Computed values

Compound & Space group & System & Theory & Work function [eV] \\
\hline
HfPt2 & - & (101) film, about 13 Å thick ({301} on the underlying tetragonal axes), with Cu for the outermost Pt & optB88-vdW & 4.5 \\
rhombohedral zirconium molybdenum carbide (Zr$_2$Mo$_2$C$_3$) & #160 & (11$\bar{2}$0) surface, film 6.3 angstroms in thickness & DFT-r2SCAN & 3.3 \\
trigonal tungsten aluminum nitride (WAlN$_2$) & #156 & (11$\bar{2}$0) surface, film 7.5 angstroms in thickness & optB86b-vdW & 3.9 \\
hexagonal Ta$_2$BP (11$\bar{2}$0) & #194 & film 6.6 angstroms in thickness & DFT-PBEsol & 4.4 \\
rhombohedral In$_5$AsSb$_4$ (11$\bar{2}$0) & #166 & film 4.2 angstroms in thickness & rev-vdW-DF2 & 4.5 \\
orthorhombic CaMgPd intermetallic & #62 & (001) surface, film 12.6 angstroms in thickness & DFT-PBEsol & 2.9 \\
tetragonal CaLa$_4$Zn$_5$ intermetallic & #123 & (110) surface, film 5.2 angstroms in thickness & vdW-DF2 & 3.3 \\
Zr4CuAs & P4/mcc & (101) surface, 8.3 Å film & N12 & 3.2 \\
tetragonal YB$_2$C$_2$ (101) & #140 & film 12.7 angstroms in thickness & TASK & 2.5 \\
rhombohedral MgYPt$_4$Al$_2$ intermetallic & #166 & (11$\bar{2}$0) surface, film 8.6 angstroms in thickness & DFT-PBEsol & 4.4 \\
PtGe2 & - & (110) film, about 11 Å thick, with Pd for the outermost Pt & DFT-PBEsol & 4.7 \\
cubic manganese aluminum (110) & #221 & film 10.3 angstroms in thickness & mBEEF & 4.6 \\